Computed values

non-crystalline In–Ga–Zn oxide with [In]:[Ga]:[Zn] = 1:2:1, In atom (bonded to 6 O at 2.12 to 2.23 Å), no defects, quench #5 | HSE06 on r²SCAN geometries (remark: such values missed their lab check, which had only other elements; a learned potential made the glass) | ¹¹⁵In NMR quadrupolar coupling parameter C_Q 188 MHz
α-cristobalite SiO2(101) with 4.9 single silanols per nm², etch step (*O)SiF2(CH3) + HF(g) → *OH + SiF3(CH3)(g) (HF breaking the last Si-O back bond), 1.63 nm² cell | HSE06-D3(BJ)//r²SCAN+rVV10 | calculated energy gap E_g of the thin slab with its surface states prior to the reaction 7.76 eV | E_HOMO − E_vac of the slab before reaction -9.04 eV | E_LUMO (slab, before reaction, vs. vacuum) -1.28 eV | calculated thin-slab energy gap at the reaction saddle point, taking surface states into account 7.79 eV | calculated thin-slab E_gap incl. surface states after reaction and desorption of any volatile product 7.75 eV | highest occupied energy level of the slab relative to vacuum after the reaction step and removal of any gaseous product -9.19 eV
GaAs (gallium monoarsenide), Ta_{Ga} center, M_tot = 1 μ_B at q = +1, M_tot = 2 μ_B at q = 0 | DFT-HSE06 (remark: such energies were too low in their lab check) | vertical emission energy for radiative electron capture at charge state +1 0.70 eV | vertical photoionisation energy for electron release from charge state 0 0.88 eV | vertical emission energy for radiative hole capture at charge state 0 0.47 eV | E_opt (vertical), hole photoionization to the valence band from charge +1 0.65 eV
gaseous Ta(SH)5, name: pentakis(sulfanyl)tantalum | binary-encounter-Bethe (BEB) theory on G0W0 levels//ωB97X-D3(BJ) (remark: not checked against measurements) | rate coefficient for ionization by electron impact (Maxwell–Boltzmann distribution, k_BT_e = 2 eV) 1e-15 m³/s | rate coefficient for ionization by electron impact (Maxwell–Boltzmann distribution, k_BT_e = 3 eV) 8e-15 m³/s | rate coefficient for ionization by electron impact (Maxwell–Boltzmann distribution, k_BT_e = 5 eV) 4.7e-14 m³/s | rate coefficient for ionization by electron impact (Maxwell–Boltzmann distribution, k_BT_e = 10 eV) 2.2e-13 m³/s
CoCl₂(101̄4) with one added CoCl₂ unit, reaction Co* + THF(g) → Co(THF)* at the added Co atom (originally bonded to 4 Cl), 1.49 nm^2 surface supercell | r²SCAN+rVV10 (remark: not checked against measurements) | reaction energy of the ligand's uptake -1.40 eV
β-ZrF₄(100) slab with one ZrF₄ unit added, reaction Zr* + 4 F* + Hacnac(g) → ZrF3(acnac)(g) + HF(g) (acnac = 4-iminopent-2-en-2-olate) at the added Zr atom (originally bonded to 6 F), 1.54 nm^2 surface supercell | rev-vdW-DF2//r²SCAN+rVV10 (remark: r2SCAN+rVV10 missed its lab check on which materials etch) | overall reaction energy per removed atom 1.28 eV
Ca-Ti co-doped h-BN-like AlN (8.33% Ca, 8.33% Ti of cation sites), constrained to be planar, epitaxially strained to the (0001) plane of the wurtzite phase at +3% biaxial strain, single Al₄₀Ca₄Ti₄N₄₈ SQS | r²SCAN+rVV10 (remark: not checked against measurements) | ΔE vs. wurtzite film 173.2 meV per formula unit
the reaction Ru(dmpd)2* → Ru(CH3C(CH)CHC(CH2)CH3)(dmpd)* + H* on Ru(0001) precovered with 7.5 CO per nm², 1.59 nm² cell, dmpd: 2,4-dimethylpentadienyl | rev-vdW-DF2 (remark: this method missed its lab check on clean surfaces' barriers) | forward activation barrier from the adsorbed reactant 0.82 eV | E_TS(covered) − E_TS(clean), both relative to the gas phase 0.37 eV
non-crystalline In–Ga–Zn oxide with [In]:[Ga]:[Zn] = 4:1:1, 11 O atoms (those within 4 Å of the defect) at an O vacancy (charge +2; the missing O was bonded to 2 In and 1 Ga; nearest metals In at 2.3 Å, Ga at 2.6 Å, In at 2.8 Å, Zn at 3.0 Å and In at 3.8 Å) | DFT-r2SCAN (remark: not checked against measurements; a learned potential made the glass; without the cell's charged background, about 0.2 eV higher per unit of positive charge) | average defect-induced change in the initial-state O 1s binding energy of the same atoms 0.24 eV
Mg3CdTe4 (space group P-43m), interstitial Zn, an ordered alloy, in the growth that favours it most, with chemical potentials relative to the elements of -0.04 eV for Zn | r²SCAN+rVV10 with HSE06 band edges (remark: a lower state may be missing; not checked against measurements) | E_f(q = +2, E_F = E_VBM) -1.40 eV | E_f(q = +1, E_F = E_VBM) 0.28 eV | E_f(q = 0, E_F = E_VBM) 1.85 eV | E_f(q = -1, E_F = E_VBM) 5.12 eV | defect formation energy E^f for a mid-gap Fermi level 1.35 eV
cleavage of C₂H₅* into C₂H₄* and H* on the Al/Cu-terminated (101) surface of θ-phase CuAl₂ | harmonic transition-state theory on rev-vdW-DF2 (remark: this method missed its lab check on barriers) | log10 of the forward rate constant in s⁻¹ at 200 °C -0.5 | log10 of the forward rate constant in s⁻¹ at 300 °C 1.8 | log10 of the forward rate constant in s⁻¹ at 400 °C 3.4 | 300 °C reverse rate constant per site at unit coverages, log10(k/s⁻¹) 7.1
bare RuAl(110), ordered monolayer of the carboxylic acid C8H8O2 (R-COOH → RCOO* + ½ H2, R = benzyl), 3.99 molecules per nm², 2 per cell | optB88-vdW on rev-vdW-DF2 geometries (remark: not checked against measurements; r2SCAN+rVV10's magnetism here may be an artefact) | monolayer formation energy per molecule from the uncoated substrate and the vapor (negative values favorable) -2.09 eV
gas-phase Ta(CH₃)₂I₃ + Al(CH₃)₃ ligand-exchange product complex before dissociation into Ta(CH₃)₃I₂ and Al(CH₃)₂I, singlet state | r²SCAN-D4//ωB97X-D3(BJ) (remark: not checked against measurements) | enthalpy relative to the separated reactants at 298 K -56.5 kJ mol⁻¹
the aqueous cleavage of the In-O bond of In(OH)2(H2O)-OSn(OH)3 (a cluster model of an oxide of In, Ga, Zn or Sn, such as IGZO or ITO) by HF2⁻, 3 further explicit waters, etchant at 1 mol/L, a path on which the metal first binds the new group | ωB97M-V/C-PCM//B3LYP-D4 (remark: this method missed its lab check; the metal has fewer neighbors than in many solids, so may react far more easily than its film; the metal may hold too few waters; ωB97M-V's barriers on metals are below measured ones; forms with a further bridge, which can be much lower, were left out) | Gibbs energy of activation at 25 °C taken as the largest increase from the reactants or any preceding minimum 59.0 kJ mol⁻¹ | log10 of the reaction rate per bond in 1/s from the Eyring equation at 25 °C with 1 M etchant 2.5
PH3 adsorbed on fluorinated α-Al2O3(1-102), with 8.2 terminal F and 8.2 bridging F per nm², coverage 0.82 per nm², intact | RPBE-D3//r²SCAN+rVV10 (remark: not checked against measurements; the surface is metastable, as it has a lower form; a bond of the surface opens) | energy of adsorption, negative when adsorption is favorable -0.52 eV
lone Ni adatom at a square-microfaceted A step on Cu(111) | DFT-PBEsol (remark: the same calculation in r2SCAN+rVV10 missed its lab check on metal adatoms) | energy change on adsorbing a free atom at the step's foot (negative if bound) -4.591 eV